Computed values

Compound, Case, Method, Largest shift of a host atom [Å]
B1 AgCl, "point defect Agᵢ⁰, simulation box of 32 atoms", DFT (PBEsol), 1.105
G-phase Ti₆Ni₁₆Ge₇, "point defect Niᵢ⁰, simulation box of 29 atoms", DFT (PBEsol), 0.494